First-principles data

When the direct conversion of solid Ta4F20 into Ta4F20 vapor (molecular solid crystallizing in C2/m, primitive cell containing 1 formula unit) is calculated with r2SCAN+rVV10//rev-vdW-DF2 (remark: the same calculation in rev-vdW-DF2 missed its lab check on differences between like compounds), the sublimation energy at 0 K without ZPE is 177.5 kJ mol⁻¹ and the subl. enthalpy (298 K) is 172.7 kJ mol⁻¹. When solid Ag(C10H22O5)(hfac) (C10H22O5 has SMILES COCCOCCOCCOCCOC) (4 formula units per primitive cell of the P21/c molecular crystal) is calculated with PBE0-D4//rev-vdW-DF2 (remark: the same calculation in rev-vdW-DF2 missed its lab check on differences between like compounds), the sublimation energy at 0 K without ZPE is 131.1 kJ mol⁻¹, the estimated sublimation enthalpy ΔH_sub at 298 K (static ΔE_sub − 2RT) is 126.1 kJ mol⁻¹ and the van der Waals (D4) contribution to the static-lattice sublimation energy is 134.7 kJ mol⁻¹. We ran rev-vdW-DF2 on solid C4H14N2Si2 (SMILES CN(C)N1[SiH2]CC[SiH2]1) (4 formula units per primitive cell of the P21/c molecular crystal) (remark: this method missed its lab check on differences between like compounds; this functional's sublimation energies depend on the pseudopotentials) and found that its sublimation energy at 0 K without ZPE is 76.6 kJ mol⁻¹, its subl. enthalpy (298 K) is 71.9 kJ mol⁻¹, its energy required to separate the crystal into isolated molecules frozen at their crystal geometry is 77.5 kJ mol⁻¹ and its negative of the monomer deformation energy in the crystal (−E_def) is -0.9 kJ mol⁻¹. When solid Y(iPr-guan)3 (2 formula units per primitive cell of the P-1 molecular crystal) is calculated with r2SCAN-D4//rev-vdW-DF2 (remark: the same calculation in rev-vdW-DF2 missed its lab check on differences between like compounds), the sublimation energy at 0 K without ZPE is 132.1 kJ mol⁻¹, the subl. enthalpy (298 K) is 128.7 kJ mol⁻¹ and the van der Waals (D4) contribution to the static-lattice sublimation energy is 100.1 kJ mol⁻¹. We ran r2SCAN+rVV10//rev-vdW-DF2 on the sublimation 2 BiI3(s) → Bi2I6(g) (layered structure, space group R-3, 2 formula units per primitive cell) (remark: the same calculation in rev-vdW-DF2 missed its lab check on differences between like compounds) and found that its sublimation energy at 0 K without ZPE is 240.9 kJ mol⁻¹ and its subl. enthalpy (298 K) is 236.1 kJ mol⁻¹. We ran rev-vdW-DF2 on the direct conversion of solid Mo2O2Cl8 into Mo2O2Cl8 vapor (molecular solid crystallizing in P-1, primitive cell containing 1 formula unit) (remark: this method missed its lab check on differences between like compounds; this functional's sublimation energies depend on the pseudopotentials) and found that its sublimation energy at 0 K without ZPE is 113.5 kJ mol⁻¹, its subl. enthalpy (298 K) is 108.6 kJ mol⁻¹, its energy required to separate the crystal into isolated molecules frozen at their crystal geometry is 113.9 kJ mol⁻¹ and its negative of the monomer deformation energy in the crystal (−E_def) is -0.4 kJ mol⁻¹. When solid Hf(C11H19NSi)Cl2 (C11H19NSi has SMILES CC(C)(C)[N-][Si](C)(C)c1ccc[cH-]1) (molecular crystal, P-1, Z = 2 per primitive cell, hypothetical packing taken from the Ti analogue, ordered model of a disordered structure) is calculated with r2SCAN+rVV10//rev-vdW-DF2 (remark: the same calculation in rev-vdW-DF2 missed its lab check on differences between like compounds), the sublimation energy at 0 K without ZPE is 104.8 kJ mol⁻¹ and the estimated sublimation enthalpy ΔH_sub at 298 K (static ΔE_sub − 2RT) is 99.8 kJ mol⁻¹. We ran r2SCAN+rVV10//rev-vdW-DF2 on solid Sn(Me)Cl3 (molecular crystal, space group Pna21) (remark: the same calculation in rev-vdW-DF2 missed its lab check on differences between like compounds) and found that its sublimation energy at 0 K without ZPE is 76.1 kJ mol⁻¹ and its subl. enthalpy (298 K) is 70.6 kJ mol⁻¹. When solid Hf(C12H20N)(C7H7) (C12H20N has SMILES CC(C)(C)c1ccc(C(C)(C)C)[n-]1, C7H7 has SMILES C1=CC=C[CH-]C=C1) (molecular crystal, SG P21/c, 4 f.u./primitive cell, hypothetical packing modeled on the Zr analog) is calculated with r2SCAN+rVV10//rev-vdW-DF2 (remark: the same calculation in rev-vdW-DF2 missed its lab check on differences between like compounds), the sublimation energy at 0 K without ZPE is 127.1 kJ mol⁻¹ and the estimated sublimation enthalpy ΔH_sub at 298 K (static ΔE_sub − 2RT) is 122.2 kJ mol⁻¹. We ran rev-vdW-DF2 on the sublimation 1/2 Ga2(C2H7N2)2H4(s) → GaC2H9N2(g) (C2H7N2 has SMILES CN(C)[NH-]) (molecular crystal, space group Cc, 2 formula units per primitive cell) (remark: this method missed its lab check on differences between like compounds; this functional's sublimation energies depend on the pseudopotentials) and found that its sublimation energy at 0 K without ZPE is 135.6 kJ mol⁻¹ and its subl. enthalpy (298 K) is 128.2 kJ mol⁻¹. We ran r2SCAN-D4//rev-vdW-DF2 on solid Zr(C5H5)2(CH6B)2 (CH6B has SMILES [BH3-]C) (molecular crystal, space group Pna21, 4 formula units per primitive cell) (remark: the same calculation in rev-vdW-DF2 missed its lab check on differences between like compounds) and found that its sublimation energy at 0 K without ZPE is 103.4 kJ mol⁻¹, its estimated sublimation enthalpy ΔH_sub at 298 K (static ΔE_sub − 2RT) is 98.4 kJ mol⁻¹ and its van der Waals (D4) contribution to the static-lattice sublimation energy is 60.1 kJ mol⁻¹. We ran rev-vdW-DF2 on the direct conversion of solid W4Cl16S4 into W4Cl16S4 vapor (2 formula units per primitive cell of the P21/c molecular crystal) (remark: this method missed its lab check on differences between like compounds; this functional's sublimation energies depend on the pseudopotentials) and found that its sublimation energy at 0 K without ZPE is 259.8 kJ mol⁻¹, its subl. enthalpy (298 K) is 254.4 kJ mol⁻¹, its energy required to separate the crystal into isolated molecules frozen at their crystal geometry is 262.7 kJ mol⁻¹ and its negative of the monomer deformation energy in the crystal (−E_def) is -2.9 kJ mol⁻¹. We ran r2SCAN-D4//rev-vdW-DF2 on GeI4 (solid) (molecular crystal, space group Pa-3, 8 formula units per primitive cell, hypothetical packing copied from the Si analogue) (remark: the same calculation in rev-vdW-DF2 missed its lab check on differences between like compounds) and found that its sublimation energy at 0 K without ZPE is 67.7 kJ mol⁻¹, its subl. enthalpy (298 K) is 62.8 kJ mol⁻¹ and its van der Waals (D4) contribution to the static-lattice sublimation energy is 44.3 kJ mol⁻¹. When solid Ti(C5Me5)2(OtBu) (4 formula units per primitive cell of the P21/c molecular crystal) is calculated with r2SCAN+rVV10//rev-vdW-DF2 (remark: the same calculation in rev-vdW-DF2 missed its lab check on differences between like compounds), the sublimation energy at 0 K without ZPE is 130.3 kJ mol⁻¹ and the estimated sublimation enthalpy ΔH_sub at 298 K (static ΔE_sub − 2RT) is 125.3 kJ mol⁻¹. When solid Co(C5H5)2 (molecular crystal, space group P21/c, 2 formula units per primitive cell, hypothetical packing copied from the Fe analogue) is calculated with r2SCAN-D4//rev-vdW-DF2 (remark: the same calculation in rev-vdW-DF2 missed its lab check on differences between like compounds), the sublimation energy at 0 K without ZPE is 75.4 kJ mol⁻¹, the subl. enthalpy (298 K) is 69.8 kJ mol⁻¹ and the van der Waals (D4) contribution to the static-lattice sublimation energy is 47.1 kJ mol⁻¹. When solid Yb(bipy)(S2CNEt2)3 (4 formula units per primitive cell of the P21/c molecular crystal) is calculated with PBE0-D4//rev-vdW-DF2 (remark: the same calculation in rev-vdW-DF2 missed its lab check on differences between like compounds), the sublimation energy at 0 K without ZPE is 239.9 kJ mol⁻¹, the estimated sublimation enthalpy ΔH_sub at 298 K (static ΔE_sub − 2RT) is 234.9 kJ mol⁻¹ and the van der Waals (D4) contribution to the static-lattice sublimation energy is 234.0 kJ mol⁻¹. When the sublimation Zr2(NMe2)6I2(s) → Zr2(NMe2)6I2(g) (2 formula units per primitive cell of the P-1 molecular crystal) is calculated with r2SCAN+rVV10//rev-vdW-DF2 (remark: the same calculation in rev-vdW-DF2 missed its lab check on differences between like compounds), the sublimation energy at 0 K without ZPE is 167.9 kJ mol⁻¹ and the estimated sublimation enthalpy ΔH_sub at 298 K (static ΔE_sub − 2RT) is 163.0 kJ mol⁻¹. We ran rev-vdW-DF2 on Yb(C5H5)3 (solid) (molecular crystal structure, sp. gr. P212121, primitive cell containing 4 f.u.) (remark: this method missed its lab check on differences between like compounds; this functional's sublimation energies depend on the pseudopotentials) and found that its sublimation energy at 0 K without ZPE is 121.1 kJ mol⁻¹, its subl. enthalpy (298 K) is 115.5 kJ mol⁻¹, its energy required to separate the crystal into isolated molecules frozen at their crystal geometry is 124.7 kJ mol⁻¹ and its negative of the monomer deformation energy in the crystal (−E_def) is -3.5 kJ mol⁻¹. We ran PBE0-D4//rev-vdW-DF2 on solid Ir(C12H21Si)(C2H4)2 (C12H21Si has SMILES Cc1c(C)c([Si](C)(C)C)[c-](C)c1C) (molecular crystal, SG P-1, 2 f.u./primitive cell, hypothetical packing modeled on the Rh analog) (remark: the same calculation in rev-vdW-DF2 missed its lab check on differences between like compounds) and found that its sublimation energy at 0 K without ZPE is 101.0 kJ mol⁻¹, its estimated sublimation enthalpy ΔH_sub at 298 K (static ΔE_sub − 2RT) is 96.0 kJ mol⁻¹ and its van der Waals (D4) contribution to the static-lattice sublimation energy is 115.5 kJ mol⁻¹. We ran r2SCAN-D4//rev-vdW-DF2 on the sublimation Ga2(C2H6NO)2(Me)4(s) → Ga2(C2H6NO)2(Me)4(g) (C2H6NO has SMILES CN(C)[O-]) (molecular crystal, space group P21/c, 2 formula units per primitive cell) (remark: the same calculation in rev-vdW-DF2 missed its lab check on differences between like compounds) and found that its sublimation energy at 0 K without ZPE is 101.2 kJ mol⁻¹, its subl. enthalpy (298 K) is 96.2 kJ mol⁻¹ and its van der Waals (D4) contribution to the static-lattice sublimation energy is 61.8 kJ mol⁻¹. When solid Al2(C5H12N2)(Me)4 (2 formula units per primitive cell of the P2/c molecular crystal) is calculated with r2SCAN-D4//rev-vdW-DF2 (remark: the same calculation in rev-vdW-DF2 missed its lab check on differences between like compounds), the sublimation energy at 0 K without ZPE is 100.1 kJ mol⁻¹, the subl. enthalpy (298 K) is 95.1 kJ mol⁻¹ and the van der Waals (D4) contribution to the static-lattice sublimation energy is 56.0 kJ mol⁻¹. We ran PBE0-D4//rev-vdW-DF2 on solid Al(thf)Cl3 (molecular crystal, space group P21, hypothetical packing copied from the Ga analogue) (remark: the same calculation in rev-vdW-DF2 missed its lab check on differences between like compounds) and found that its sublimation energy at 0 K without ZPE is 99.1 kJ mol⁻¹, its subl. enthalpy (298 K) is 94.5 kJ mol⁻¹ and its van der Waals (D4) contribution to the static-lattice sublimation energy is 74.6 kJ mol⁻¹. We ran r2SCAN-D4//rev-vdW-DF2 on solid Mo(C5H4tBu)2(Se2) (molecular crystal, space group P21/c, 4 formula units per primitive cell) (remark: the same calculation in rev-vdW-DF2 missed its lab check on differences between like compounds) and found that its sublimation energy at 0 K without ZPE is 131.6 kJ mol⁻¹, its estimated sublimation enthalpy ΔH_sub at 298 K (static ΔE_sub − 2RT) is 126.7 kJ mol⁻¹ and its van der Waals (D4) contribution to the static-lattice sublimation energy is 78.6 kJ mol⁻¹. We ran PBE0-D4//rev-vdW-DF2 on solid Hf(C11H19O4)2(NEt2)2 (C11H19O4 has SMILES CC(C)(C)OC(=O)C=C([O-])OC(C)(C)C) (molecular crystal, space group P-1, 4 formula units per primitive cell, an ordered model of a disordered crystal) (remark: the same calculation in rev-vdW-DF2 missed its lab check on differences between like compounds) and found that its sublimation energy at 0 K without ZPE is 140.6 kJ mol⁻¹, its estimated sublimation enthalpy ΔH_sub at 298 K (static ΔE_sub − 2RT) is 135.6 kJ mol⁻¹ and its van der Waals (D4) contribution to the static-lattice sublimation energy is 159.8 kJ mol⁻¹. When solid Ta(C5H15N2Si)2(C7H7)(NtBu) (C5H15N2Si has SMILES CN(C)[N-][Si](C)(C)C, C7H7 has SMILES [CH2-]c1ccccc1) (molecular crystal, space group P21/c, 4 formula units per primitive cell) is calculated with r2SCAN-D4//rev-vdW-DF2 (remark: the same calculation in rev-vdW-DF2 missed its lab check on differences between like compounds), the sublimation energy at 0 K without ZPE is 130.8 kJ mol⁻¹, the estimated sublimation enthalpy ΔH_sub at 298 K (static ΔE_sub − 2RT) is 125.9 kJ mol⁻¹ and the van der Waals (D4) contribution to the static-lattice sublimation energy is 91.8 kJ mol⁻¹. We ran r2SCAN-D4//rev-vdW-DF2 on the direct conversion of solid Ta2I10 into Ta2I10 vapor (hypothetical molecular solid isotypic with the niobium analogue, P-1, Z(primitive) = 1) (remark: the same calculation in rev-vdW-DF2 missed its lab check on differences between like compounds) and found that its sublimation energy at 0 K without ZPE is 150.4 kJ mol⁻¹, its subl. enthalpy (298 K) is 145.4 kJ mol⁻¹ and its van der Waals (D4) contribution to the static-lattice sublimation energy is 96.6 kJ mol⁻¹. We ran rev-vdW-DF2 on solid Ni(C12H28NP2Se)2 (C12H28NP2Se has SMILES CC(C)P(N=P([Se-])(C(C)C)C(C)C)C(C)C) (2 formula units per primitive cell of the P21/c molecular crystal) (remark: this method missed its lab check on differences between like compounds; this functional's sublimation energies depend on the pseudopotentials) and found that its sublimation energy at 0 K without ZPE is 200.8 kJ mol⁻¹, its subl. enthalpy (298 K) is 198.2 kJ mol⁻¹, its energy required to separate the crystal into isolated molecules frozen at their crystal geometry is 207.2 kJ mol⁻¹ and its negative of the monomer deformation energy in the crystal (−E_def) is -6.3 kJ mol⁻¹. When the sublimation 1/2 Ta2Br10(s) → TaBr5(g) (molecular crystal, space group C2/m, 3 formula units per primitive cell) is calculated with rev-vdW-DF2 (remark: this method missed its lab check on differences between like compounds; this functional's sublimation energies depend on the pseudopotentials), the sublimation energy at 0 K without ZPE is 105.4 kJ mol⁻¹ and the subl. enthalpy (298 K) is 100.5 kJ mol⁻¹. When the sublimation Ti2(C4H11N)4(NtBu)2Cl4(s) → Ti2(C4H11N)4(NtBu)2Cl4(g) (C4H11N has SMILES CC(C)(C)N) (2 formula units per primitive cell of the P21/c molecular crystal) is calculated with r2SCAN+rVV10//rev-vdW-DF2 (remark: the same calculation in rev-vdW-DF2 missed its lab check on differences between like compounds), the sublimation energy at 0 K without ZPE is 221.0 kJ mol⁻¹ and the estimated sublimation enthalpy ΔH_sub at 298 K (static ΔE_sub − 2RT) is 216.0 kJ mol⁻¹. We ran rev-vdW-DF2 on the sublimation Ta2(NEt2)4Cl6(s) → Ta2(NEt2)4Cl6(g) (2 formula units per primitive cell of the P-1 molecular crystal) (remark: this method missed its lab check on differences between like compounds; this functional's sublimation energies depend on the pseudopotentials) and found that its sublimation energy at 0 K without ZPE is 181.5 kJ mol⁻¹, its estimated sublimation enthalpy ΔH_sub at 298 K (static ΔE_sub − 2RT) is 176.5 kJ mol⁻¹, its energy required to separate the crystal into isolated molecules frozen at their crystal geometry is 193.6 kJ mol⁻¹ and its negative of the monomer deformation energy in the crystal (−E_def) is -12.1 kJ mol⁻¹. We ran PBE0-D4//rev-vdW-DF2 on the sublimation 1/3 Sn3(Me)6S3(s) → SnC2H6S(g) (molecular crystal structure, sp. gr. P43212, primitive cell containing 4 f.u.) (remark: the same calculation in rev-vdW-DF2 missed its lab check on differences between like compounds) and found that its sublimation energy at 0 K without ZPE is 226.9 kJ mol⁻¹ and its estimated sublimation enthalpy ΔH_sub at 298 K (static ΔE_sub − 2RT) is 222.0 kJ mol⁻¹. We ran r2SCAN-D4//rev-vdW-DF2 on the sublimation Zn4(dmae)4(Me)4(s) → Zn4(dmae)4(Me)4(g) (2 formula units per primitive cell of the P42/n molecular crystal) (remark: the same calculation in rev-vdW-DF2 missed its lab check on differences between like compounds) and found that its sublimation energy at 0 K without ZPE is 139.5 kJ mol⁻¹, its subl. enthalpy (298 K) is 136.8 kJ mol⁻¹ and its van der Waals (D4) contribution to the static-lattice sublimation energy is 95.3 kJ mol⁻¹.